First-principles data

Q: What does r²SCAN give for Ca3Zn2P4 (space group C2/m)?
A: The average volume per atom is 20.3 Å³ per atom.

Task: estimate the HSE result for Sc3GaO6 (space group P-3m1).
Answer: average volume per atom 11.9 Å³ per atom